Crystal & Space group & Theory & Result \\
\hline
PaPO & P4/nmm, tetragonal & DFT-r2SCAN & shear modulus 71 GPa; Young's modulus 187 GPa \\
TlNb$_6$S$_8$ & P$\bar{3}$, trigonal & DFT-r2SCAN & magnetic moment 0.00 μB/atom \\